DFT results

We ran r²SCAN+U+rVV10 on CsYVBr6 (#149) and found that its energy separation between the spin-up and spin-down valence band maxima is 1.63 eV and its fully spin-polarised energy range at the bottom of the conduction band is 0.05 eV.

When BaSr2CrF8 (#2) is calculated with r²SCAN+U, the energy separation between the spin-up and spin-down valence band maxima is 3.41 eV and the fully spin-polarised energy range at the bottom of the conduction band is 0.35 eV.

When RbAgPuCl6 (#163) is calculated with r²SCAN+U, the energy separation between the spin-up and spin-down valence band maxima is 0.09 eV and the fully spin-polarised energy range at the bottom of the conduction band is 1.11 eV.

When TlCr2PaO8 (#12) is calculated with DFT (r2SCAN), the energy separation between the spin-up and spin-down valence band maxima is 2.30 eV and the fully spin-polarised energy range at the bottom of the conduction band is 0.60 eV.

We ran r²SCAN+U on Ba3Fe2IrO9 (#186) and found that its energy separation between the spin-up and spin-down valence band maxima is 0.23 eV and its fully spin-polarised energy range at the bottom of the conduction band is 2.08 eV.

We ran r²SCAN+rVV10 on Cs2AgGdCl6 (Fm-3m) and found that its energy separation between the spin-up and spin-down valence band maxima is 0.05 eV and its fully spin-polarised energy range at the bottom of the conduction band is 1.05 eV.

We ran r²SCAN+rVV10 on C8H13CuN5O7 (#2) and found that its energy separation between the spin-up and spin-down valence band maxima is 0.07 eV and its fully spin-polarised energy range at the bottom of the conduction band is 1.56 eV.

We ran r²SCAN+rVV10 on Cs3Ca2NpS6 (#12) and found that its energy separation between the spin-up and spin-down valence band maxima is 0.58 eV and its fully spin-polarised energy range at the bottom of the conduction band is 0.91 eV.

When Fe6OF11 (#8) is calculated with r²SCAN+U, the energy separation between the spin-up and spin-down valence band maxima is 0.03 eV and the fully spin-polarised energy range at the bottom of the conduction band is 1.70 eV.

When C8H23Cl2N3V (#9) is calculated with r²SCAN+rVV10, the energy separation between the spin-up and spin-down valence band maxima is 1.73 eV and the fully spin-polarised energy range at the bottom of the conduction band is 0.52 eV.

We ran DFT (r2SCAN) on CrNb3Se6 (#1) and found that its energy separation between the spin-up and spin-down valence band maxima is 0.09 eV and its fully spin-polarised energy range at the bottom of the conduction band is 0.45 eV.

We ran r²SCAN+U on NpO2 (Fm-3m) and found that its energy separation between the spin-up and spin-down valence band maxima is 1.59 eV and its fully spin-polarised energy range at the bottom of the conduction band is 0.88 eV.

When Na3Cr3TiSe8 (R-3m) is calculated with DFT (r2SCAN), the energy separation between the spin-up and spin-down valence band maxima is 0.07 eV and the fully spin-polarised energy range at the bottom of the conduction band is 0.15 eV.

When Na2NbI6 (#148) is calculated with r²SCAN+rVV10, the energy separation between the spin-up and spin-down valence band maxima is 0.86 eV and the fully spin-polarised energy range at the bottom of the conduction band is 0.54 eV.

We ran r²SCAN+U on RbCa2PuCl8 (#10) and found that its energy separation between the spin-up and spin-down valence band maxima is 1.25 eV and its fully spin-polarised energy range at the bottom of the conduction band is 1.65 eV.

When ytterbium iron garnet (Yb3Fe5O12) is calculated with r²SCAN+U, the energy separation between the spin-up and spin-down valence band maxima is 0.25 eV and the fully spin-polarised energy range at the bottom of the conduction band is 1.63 eV.

When Mo4O11 (Cc) is calculated with r²SCAN+U, the energy separation between the spin-up and spin-down valence band maxima is 0.02 eV and the fully spin-polarised energy range at the bottom of the conduction band is 0.04 eV.

We ran r²SCAN+U on Ba4Fe3O10 (#64) and found that its energy separation between the spin-up and spin-down valence band maxima is 0.71 eV and its fully spin-polarised energy range at the bottom of the conduction band is 0.62 eV.

When Co2Mn3Ti(PO4)6 (#1) is calculated with r²SCAN+U, the energy separation between the spin-up and spin-down valence band maxima is 0.05 eV and the fully spin-polarised energy range at the bottom of the conduction band is 0.82 eV.

We ran r²SCAN+U on h-YMO (#185) and found that its energy separation between the spin-up and spin-down valence band maxima is 0.47 eV and its fully spin-polarised energy range at the bottom of the conduction band is 0.61 eV.

When KCo4(PO4)3 (#58) is calculated with r²SCAN+U, the energy separation between the spin-up and spin-down valence band maxima is 0.28 eV and the fully spin-polarised energy range at the bottom of the conduction band is 0.50 eV.

We ran DFT (r2SCAN) on EuB2Se4 (#97) and found that its energy separation between the spin-up and spin-down valence band maxima is 1.65 eV and its fully spin-polarised energy range at the bottom of the conduction band is 0.21 eV.

When Li4UF8 (Pnma) is calculated with r²SCAN+U, the energy separation between the spin-up and spin-down valence band maxima is 3.39 eV and the fully spin-polarised energy range at the bottom of the conduction band is 0.83 eV.

We ran r²SCAN+rVV10 on Rb2MgPu2S6 (#12) and found that its energy separation between the spin-up and spin-down valence band maxima is 0.83 eV and its fully spin-polarised energy range at the bottom of the conduction band is 1.24 eV.

When Na2Cr2AsSe6 (C2/m) is calculated with DFT (r2SCAN), the energy separation between the spin-up and spin-down valence band maxima is 0.23 eV and the fully spin-polarised energy range at the bottom of the conduction band is 1.81 eV.

We ran r²SCAN+U+rVV10 on Cs3VCl6 (#14) and found that its energy separation between the spin-up and spin-down valence band maxima is 0.93 eV and its fully spin-polarised energy range at the bottom of the conduction band is 1.18 eV.

When C8H9CuN5O3S (P-1) is calculated with r²SCAN+rVV10, the energy separation between the spin-up and spin-down valence band maxima is 0.12 eV and the fully spin-polarised energy range at the bottom of the conduction band is 0.28 eV.

We ran r²SCAN+U on BaMgNiF6 (#163) and found that its energy separation between the spin-up and spin-down valence band maxima is 0.12 eV and its fully spin-polarised energy range at the bottom of the conduction band is 0.49 eV.

When LiCrV2O7 (C2) is calculated with r²SCAN+U, the energy separation between the spin-up and spin-down valence band maxima is 1.22 eV and the fully spin-polarised energy range at the bottom of the conduction band is 0.23 eV.

We ran r²SCAN+rVV10 on Rb3NiO2 (P42/mnm) and found that its energy separation between the spin-up and spin-down valence band maxima is 0.49 eV and its fully spin-polarised energy range at the bottom of the conduction band is 0.47 eV.

We ran r²SCAN+rVV10 on C12H10CuN12 (#2) and found that its energy separation between the spin-up and spin-down valence band maxima is 0.04 eV and its fully spin-polarised energy range at the bottom of the conduction band is 1.67 eV.

When Rb2MnPdBr6 (Fm-3m) is calculated with r²SCAN+U+rVV10, the energy separation between the spin-up and spin-down valence band maxima is 0.35 eV and the fully spin-polarised energy range at the bottom of the conduction band is 3.21 eV.